Calculations on RuTaTi$_{4}$ [C2/m] with r2SCAN yield a formation energy of -0.26 eV/atom.
With r²SCAN+rVV10, we obtain for C$_{14}$H$_{28}$N$_{12}$O$_{10}$ [P-1] a formation energy of -0.54 eV/atom.
With r²SCAN+rVV10, we obtain for C$_{20}$H$_{13}$BrClN$_{3}$O [P-1] a formation energy of 0.00 eV/atom.
Calculations on Zn$_{11}$PtMg [C2/m] with r2SCAN yield a formation energy of -0.14 eV/atom.
Calculations on Ti5Mo4Zn [P4/mmm] with r2SCAN yield a formation energy of -0.08 eV/atom.
Calculations on V$_{2}$IrKO$_{8}$ [C2/m] with r2SCAN yield a formation energy of -1.99 eV/atom.
With r2SCAN, we obtain for Ir$_{15}$Co$_{4}$Fe [P4/mmm] a formation energy of 0.02 eV/atom.
Calculations on CuMgH$_{3}$ [Ama2] with r2SCAN yield a formation energy of -0.11 eV/atom.
Calculations on AuAgCa$_{4}$N$_{2}$ [Amm2] with r2SCAN yield a formation energy of -0.82 eV/atom.
With r²SCAN+rVV10, we obtain for Ba6N3H2Cl [P-3m1] a formation energy of -1.03 eV/atom.
With r2SCAN, we obtain for Y4AlTe [Pnma] a formation energy of -0.64 eV/atom.
Calculations on AuPt$_{5}$Ca$_{6}$ [Immm] with r2SCAN yield a formation energy of -0.93 eV/atom.
Calculations on CuNiLa [Pmma] with r2SCAN yield a formation energy of -0.23 eV/atom.
With r²SCAN+U+rVV10, we obtain for VPbCsI$_{6}$ [P1] a formation energy of -0.87 eV/atom.
With r2SCAN, we obtain for FeSn3 [Cmce] a formation energy of 0.16 eV/atom.
Calculations on Zn$_{2}$NiBa [Cmcm] with r2SCAN yield a formation energy of -0.21 eV/atom.